{"compound": "IrMn7", "space_group": "Fm-3m", "system": "+0.5% uniaxial strain along [001]", "method": "DFT-PBEsol", "density of states within about 0.2 eV of the Fermi level [states/eV per atom]": 1.519, "largest spin moment on one atom [μB]": 0.001, "energy relative to the unstrained cell [meV/atom]": 0.214, "uniaxial stress, positive in tension [GPa]": 1.415}
{"compound": "Na2SrSiSe4", "space_group": "I-42m", "method": "WC", "electron effective mass [m_e]": 0.21}
{"compound": "MgNi2O3", "space_group": "C2/m", "method": "PET-OMat-S (machine-learned potential)", "volume [Å³/atom]": 9.5}
{"compound": "Ni2PtCo3W2", "space_group": "Pmm2", "system": "ε = +1.5% along [001], all other strain components zero", "method": "PET-OMat-S (machine-learned potential)", "energy relative to the unstrained cell [meV/atom]": 3.145, "uniaxial stress, positive in tension [GPa]": 5.205}
{"compound": "Al2In4P3Sb2As", "space_group": "R3", "system": "(10-10) plane strained biaxially by -0.75%", "method": "hybrid DFT (HSE06)", "volume [Å³/atom]": 26.7}
{"compound": "ZnMg3CsPAs2", "space_group": "Pmm2", "method": "DFT (r2SCAN)", "formation energy [eV/atom]": -0.73}
{"compound": "Sb4Te2S", "space_group": "R-3m", "method": "PET-OMat-S+D3(BJ) (machine-learned potential)", "remark": "doubtful: it relaxed to a cell whose proportions differ from the given one's by over 8%", "shear modulus (Hill average) [GPa]": 17.33, "Young's modulus (Hill average) [GPa]": 45.33, "elastic constant C11 [GPa]": 71.09, "elastic constant C12 [GPa]": 27.46, "elastic constant C13 [GPa]": 32.59, "elastic constant C33 [GPa]": 40.30}
{"compound": "Fe4La2AsPN2", "space_group": "Amm2", "system": "ferromagnetic order", "method": "DFT-PBEsol", "lattice constant a [Å]": 6.766, "lattice constant b [Å]": 3.782, "lattice constant c [Å]": 10.57, "density [g/cm³]": 7.800, "mean distance to the nearest neighbour [Å]": 2.051}